Computed values

the (1 1 0) BiPu surface (Fm3̄m, no. 225) (8.9 Å thick film) was studied in PBEsol (remark: not the ground state), where its γ_surf equals 0.99 J/m².
The (001) surface of HfTi2Sb (Cmcm) (3.9 Å film) was studied in PBEsol, where its γ_surf equals 1.88 J/m².
the (1 1 0) FeTaTi₂ surface (P4/mmm, no. 123) (6.3 Å thick film) was studied in r2SCAN, where its γ_surf equals 2.37 J/m².
Within r2SCAN+D3(BJ)-ATM, the (1 0 1) Ga₄V₂Zr surface (I4/mmm, no. 139) (8.0 Å thick film) is found to have a γ_surf of 1.86 J/m².
Within optB88-vdW, the (0 0 1) MoW₄Ta surface (P2₁/m, no. 11) (15.5 Å thick film) (remark: doubtful: it includes the strain energy of another functional's geometry) is found to have a γ_surf of 3.34 J/m².
Within PBEsol+D3, the (1 0 0) Ga₂MgGeN₄ surface (I4̄2m, no. 121) (6.9 Å thick film) (remark: doubtful: it includes the strain energy of another functional's geometry) is found to have a γ_surf of 3.48 J/m².
Within r2SCAN+SOC, the (1 0 0) CuAg surface (P4/nmm, no. 129) (8.5 Å thick film) (remark: doubtful: it includes the strain energy of another functional's geometry) is found to have a γ_surf of 1.33 J/m².
Within PBEsol, the (100) surface of TmCo2B2C (I4/mmm) (3.5 Å film) is found to have a γ_surf of 2.49 J/m².
the (112̄0) VInSe₂ surface (P6̄m2, no. 187) (9.8 Å thick film) was studied in HISS (remark: doubtful: it includes the strain energy of another functional's geometry), where its γ_surf equals 0.55 J/m².
the (0 1 0) ordered MgS₀.₅Se₀.₅ surface (Pmmn, no. 59) (10.6 Å thick film) was studied in PBEsol, where its γ_surf equals 0.43 J/m².
Within HISS, the (0 0 1) Pt₄YGe surface (Pmma, no. 51) (20.5 Å thick film) (remark: doubtful: it includes the strain energy of another functional's geometry) is found to have a γ_surf of 0.98 J/m².
the (1 0 0) IrBa₂O₄ surface (I4/mmm, no. 139) (10.0 Å thick film) was studied in SCAN+rVV10 (remark: doubtful: it includes the strain energy of another functional's geometry), where its γ_surf equals 1.27 J/m².
Within HSE06, the (1 1 0) ordered PbSnS₁.₅Se₀.₅ surface (P4mm, no. 99) (11.7 Å thick film) is found to have a γ_surf of 0.01 J/m².
Within LDA, the (0 1 0) TlNa₂As surface (P2₁/m, no. 11) (6.8 Å thick film) (remark: doubtful: it includes the strain energy of another functional's geometry) is found to have a γ_surf of 0.50 J/m².
Within LDA, the (1 1 0) BiMnO₄ surface (I4₁/amd, no. 141) (10.2 Å thick film) (remark: doubtful: it includes the strain energy of another functional's geometry) is found to have a γ_surf of 0.58 J/m².
the (1 0 0) SnPt₅ surface (C2/m, no. 12) (4.2 Å thick film) was studied in HSE06 (remark: doubtful: it includes the strain energy of another functional's geometry), where its γ_surf equals 1.96 J/m².
the (1 1 0) Ni₅PdFe₄ surface (Pmmm, no. 47) (8.2 Å thick film) was studied in PBEsol, where its γ_surf equals 2.29 J/m².
Within r2SCAN+D3(BJ)-ATM, the (0 1 0) ordered InAs₀.₂Sb₀.₈ surface (Cm, no. 8) (4.6 Å thick film) (remark: doubtful: it includes the strain energy of another functional's geometry) is found to have a γ_surf of 0.46 J/m².
The (11-20) surface of MgYbGa4 (P-6m2) (4.4 Å film) was studied in HSE06 (remark: doubtful: it includes the strain energy of another functional's geometry), where its γ_surf equals 0.89 J/m².
Within PBEsol, the (1 0 1) Zn₂AgY₃ surface (P4/mmm, no. 123) (10.1 Å thick film) is found to have a γ_surf of 1.41 J/m².
Within HISS, the (1 1 0) half-Heusler GaLiSi surface (16.4 Å thick film) (remark: doubtful: it includes the strain energy of another functional's geometry) is found to have a γ_surf of 1.03 J/m².
Within SevenNet-0 (machine-learned potential), the (112̄0) WTaTi surface (P3m1, no. 156) (11.3 Å thick film) is found to have a γ_surf of 2.50 J/m².
Within HSE06, the (112̄0) Lu₂O₂Se surface (P6₃/mmc, no. 194) (3.7 Å thick film) is found to have a γ_surf of 0.91 J/m².
the (112̄0) ordered Ga₀.₂₅Al₀.₇₅As₀.₇₅Sb₀.₂₅ surface (P3m1, no. 156) (8.2 Å thick film) was studied in MACE-MPA-0 (machine-learned potential), where its γ_surf equals 0.49 J/m².